Computed values

O6Sn2V (space group C2/m) was studied in LAK (remark: doubtful: it includes the strain energy of another functional's geometry), where its energy of mixing ΔE_mix (reference states: SnO2 and VO2, both in space group C2/m) equals 25.06 meV atom⁻¹.